Simulation summary

| Crystal | System | Method | Remark | Result |
|---|---|---|---|---|
| clean RuAl(110) | surface Al atom (bonded to 6 Ru and 3 Al, and to O of the adsorbate; 0.1 Å above the adsorbate-free surface's top heavy atom) beside intact adsorbed EtCOOH, surface coverage 1.00 nm⁻² | RPBE ΔSCF on r2SCAN+rVV10 geometries | its lab check passed, but had no case like this; its calibration, in a metal, may not carry over | binding energy E_b of the aluminum 2p3/2 level with respect to the Fermi energy after calibration to one experimental line 72.35 eV |
| bare α-Al2O3(0001) | surface Al atom (bonded to H and 3 O; 0.6 Å above the adsorbate-free surface's top heavy atom) beside reacted trisilylamine (split into H8NSi3 (on Al and O) and H (on Al)), coverage 0.73 per nm² | HSE06 ΔSCF on r2SCAN+rVV10 geometries | its lab check passed, but had no case like this; its calibration, in a metal, may not carry over; other products may be lower | binding energy E_b of the aluminum 2p3/2 level with respect to the vacuum level of the surface without adsorbates (calibrated to one measured line) 77.55 eV |
| clean NiAl(110) | surface Al atom (bonded to 6 Ni and 2 Al, and to O of the adsorbate; 0.2 Å above the adsorbate-free surface's top heavy atom; one of 2 alike) beside intact adsorbed Ti(OMe)4, surface coverage 1.08 nm⁻² | r2SCAN ΔSCF on r2SCAN+rVV10 geometries | its lab check passed, but had no case like this; its calibration, in a metal, may not carry over | binding energy E_b of the aluminum 2p3/2 level with respect to the Fermi energy after calibration to one experimental line 72.87 eV |
| bare Al(111) | surface Al atom (bonded to 8 Al, and to Si of the adsorbate; level with the adsorbate-free surface's top heavy atom) beside the adsorbed product of the step SiMe3* → SiMe2* + Me* (earlier: SiMe3(NMe2) dissociates at its bond to NMe2), coverage 0.91 per nm² | r2SCAN ΔSCF on r2SCAN+rVV10 geometries | its lab check passed, but had no case like this; the product may have lower forms | binding energy E_b of the aluminum 2p3/2 level with respect to the Fermi energy after calibration to one experimental line 72.63 eV; Al 2p3/2 chemical shift referenced to the substrate's own Al 2p3/2 line -0.02 eV; initial-state contribution to the Al 2p3/2 core-level shift relative to the substrate peak 0.04 eV; ΔBE_final(Al 2p3/2) vs. substrate peak -0.06 eV |
| bare AlN(10-10) | surface Al atom (bonded to 3 N, and to Cl of the adsorbate; 0.1 Å below the adsorbate-free surface's top heavy atom) beside intact adsorbed SiMe3Cl, coverage 1.08 per nm² | HSE06 ΔSCF on r2SCAN+rVV10 geometries | its lab check passed, but had no case like this; its calibration, in a metal, may not carry over; at best metastable, as a reacted form is lower | binding energy E_b of the aluminum 2p3/2 level with respect to the vacuum level of the surface without adsorbates (calibrated to one measured line) 78.15 eV |